Computed values

According to HSE06 hybrid DFT, tantalum interstitial migration in rutile GeO2 (path: the lowest for long-range travel along one line, charge +3) (remark: a rival form or path lies close; not checked against measurements) has a lowest principal value of the elastic dipole difference, saddle point minus orientation-averaged ground state (positive = expansive) of -17.6 eV, a middle principal value of the elastic dipole difference between the transition state and the orientational average of the ground state, positive for expansion of -5.3 eV and a highest principal value of the activation elastic dipole tensor (saddle point minus orientation-averaged ground state, positive for expansion) of 6.1 eV.
At the HSE06 hybrid DFT level, a Si vacancy near the interface of Al2O3 on Si(001) (3.0 Å into the Si from interface 2, the lower (001) face of Si against Al2O3, at a site bonded to 4 Si, Fermi level at the VBM of Si, against Si) (remark: one site in one model; includes a wider rearrangement of the stack; not converged with the cell's size; an unsure charge correction; not checked against measurements) shows a formation energy (q = -4) of 8.15 eV.
According to DFT (PBEsol), the band of the Hf-O stretch of O bonded to Hf and Mo (mixed with the skeletal bend at Mo bonded to Cl, N and four O; the lower in wavenumber of 2 such; one mode per cell) at the reacting site after the step N-H* + MoO2Cl2 → N-MoO2Cl* + HCl on aminated monoclinic HfO2(001), with 3.8 bridging NH2 and 3.8 bridging OH per nm² (1.1 nm² cell) (remark: the product may have lower forms) has an avg. bond length (stretching bonds) of 2.196 Å.
According to optB88-vdW//rev-vdW-DF2, CHOH(ads) on CO-precovered Mo(110) with a CO areal density of 10.7 × 10^14 cm⁻² (1.12 nm² cell) (remark: the same calculation in rev-vdW-DF2 missed its lab check on clean surfaces) has a ΔEf (vs. CH4(g), H2O(g), H2(g)) of 1.85 eV.